DFT results

When CsRbI2Cl12 in R-3m is calculated with PET-MAD-S 1.6+D3(BJ) (machine-learned potential), the Hill shear modulus is 7.09 GPa, the Hill Young's modulus EH is 18.09 GPa, the elastic constant C11 is 21.30 GPa, the elastic constant C12 is 10.27 GPa, the elastic constant C13 is 6.73 GPa and the elastic constant C33 is 32.31 GPa.
We ran LDA on A15 Cr3Si and found that its density of electronic states g(E) within roughly 0.4 eV on either side of the Fermi level is 0.690 states/eV per atom.
We ran GGA-PBEsol on a Cu2SnS2Se(110) slab in Cmc21 (slab thickness = 11.6 Å) (remark: doubtful: the gap is so narrow that the bands may be crossed or inverted) and found that its calculated smallest valence-to-conduction band gap at the same k-point is 0.166 eV.
When a Na2ZrSe3(010) slab in C2/m (slab thickness = 12.0 Å) is calculated with HSE06, the ionization energy is 6.27 eV.
When a neutral Ta-on-Ti antisite (Ta_Ti) (site 3 of 3) in Ti3Ta4SiC4 in P3m1 (48 atoms/cell) is calculated with r²SCAN, the average outward relaxation of the first-neighbor shell around the defect is 0.015 Å and the maximum host-atom displacement Δr_max is 0.020 Å.
When a neutral Si vacancy (site 2 of 2) in Ti2Mo8Ge3Si3 in P1 (32-atom cell) is calculated with r2SCAN+SOC, the density of electronic states g(E) within roughly 0.4 eV on either side of the Fermi level is 0.531 states/eV per atom.
When a Mg2Pb3S3Se2(11-20) slab in R3m (slab thickness = 4.0 Å) is calculated with HISS+SOC, the ionization energy is 6.05 eV.
We ran r2SCAN+SOC on an Ir8Cu(100) slab in I4/mmm (slab thickness = 8.1 Å) and found that its E_vac − EF is 4.87 eV.
When undoped AgAlO2 (β, cristobalite type) is measured, the band gap is 2.95 eV. When vanadium on the Ag site in 2H-AgAlO2 (1-in-8 replacement) is calculated with HSE06 (remark: doubtful: the run may have ended in a false, metastable or unconverged electronic or spin state), the calculated maximum gap around the Fermi energy is 0.442 eV, the calculated HOMO-LUMO gap is 0.442 eV, the net spin magnetic moment per cell is 2 Bohr magnetons and the max. atomic spin moment ms is 1.906 Bohr magnetons.
We ran r²SCAN on Cu on the Ta site (Cu_Ta) in TaB2 in P-3m1 (1-in-18 replacement) and found that its ΔE_sub is 1.98 eV.
We ran HISS on P on the As site (P_As) in Ag2CuAsSe4 in I-4 (1-in-5 replacement) and found that its calculated HOMO-LUMO gap is 1.297 eV.
When a Cs2GeBr6(110) slab in Fm-3m (slab thickness = 7.5 Å) is calculated with GGA-PBEsol, the electron affinity is 5.15 eV.
We ran rVV10 on I on the Se site (I_Se) (next to 3 Pt) in ZrPtSe4 in C2/m (1-in-24 replacement) and found that its ΔE_sub is 0.27 eV.
We ran GGA-PBEsol on Re substituting for Ta in β-TaNO in P21/c (1 in 8) (remark: doubtful: two programs disagree under PBEsol) and found that its max. atomic spin moment ms is 1.297 Bohr magnetons.
When PtSSe in R-3m is calculated with r2SCAN+rVV10 (remark: doubtful: it includes the strain energy of another functional's geometry), the E_form is -0.46 eV atom⁻¹.
We ran HSE06 on a Ba3Sr3Ca(0001) slab in P63/m (slab thickness = 13.7 Å) and found that its E_vac − EF is 2.55 eV.
We ran r2SCAN+rVV10+SOC on a neutral Cd vacancy (site 1 of 3) in CdSe in R3m (42-atom cell, Cd-rich) (remark: doubtful: it includes the strain energy of another functional's geometry) and found that its formation energy E_f is 3.83 eV.
When a neutral P-on-S antisite (P_S) in a sheet of YZnPS (32-site supercell, all Δμ = 0 relative to the elemental phases) is calculated with GGA-PBEsol, the formation energy E_f is 3.27 eV.
We ran vdW-DF2 on P on the N site (P_N) in ZnAl2GeN4 in I-42m (1-in-20 replacement) and found that its calculated maximum gap around the Fermi energy is 2.271 eV and its calculated HOMO-LUMO gap is 2.271 eV.
We ran GGA-PBEsol on Ba3P2S8 in P-3m1 and found that its median photon energy hν for optical transitions is 5.982 eV.
When a Zr2NbBi(110) slab in P4/mmm (slab thickness = 12.9 Å) is calculated with HSE06 (remark: doubtful: it includes the strain energy of another functional's geometry), the surface energy γ is 1.38 J/m².
When a neutral Ag vacancy in Cs2LuAgCl6 in Fm-3m (40-atom cell) is calculated with PBEsol+D3, the calculated maximum gap around the Fermi energy is 3.783 eV and the calculated HOMO-LUMO gap is 0.000 eV.
We ran r²SCAN on La4In3 in R-3 and found that its mean atomic volume is 31.4 Å³ per atom.
We ran MS0 on a 2D slab of GeTe in P3m1 (2 ML) (remark: doubtful) and found that its ionization energy is 5.06 eV.